Calculations on the (110) surface of Nb2RhCo (space group P4/mmm) (7.9 Å film) with PBEsol yield a surface energy of 2.66 J/m².
Calculations on the (110) surface of La3Cu (space group P4/mmm) (7.7 Å film) with SevenNet-l3i5 (machine-learned potential) yield a surface energy of 0.43 J/m².